At the r2SCAN meta-GGA level, wolfram (space group Pm-3n, #223) (A15, tension ∥ [111], all other σ<sub>ij</sub> = 0) shows a d(W–W) (most elongated W–W bond, tensile strain ε = 0%) of 2.823 Å, a d(W–W) (most elongated W–W bond, tensile strain ε = 1%) of 2.837 Å, a d(W–W) (most elongated W–W bond, tensile strain ε = 2.5%) of 2.859 Å, a d(W–W) (most elongated W–W bond, tensile strain ε = 5%) of 2.895 Å, a d(W–W) (most elongated W–W bond, tensile strain ε = 7.5%) of 2.932 Å and a d(W–W) (most elongated W–W bond, tensile strain ε = 10%) of 2.967 Å.